Formula; System; Method; Remark; Equilibrium charge state for any Fermi level position in the Si gap [e]
interstitial O near the interface of SiO2 on Si(111); 2.9 Å into the amorphous SiO2 from interface 1, bonded to 1 O + 1 Si at charge 0, bonded to 2 Si at charge -2; r2SCAN; "one site in one model; shallow levels aren't counted; includes a wider rearrangement of the stack"; -2
O vacancy with added 2 H near the interface of Al-doped HfO2/SiO2 on Si(001); 0.5 Å into the amorphous SiO2 from interface 2, the first interface of SiO2 with HfO2; TASK; "one site in one model; shallow levels aren't counted"; 0.00
an N vacancy with added H near the interface of Si2N2O on Si(001); 0.2 Å into the Si from interface 1; TASK; "one site in one model; shallow levels aren't counted; the defect moves or rebonds away from this site; includes a wider rearrangement of the stack"; 0.00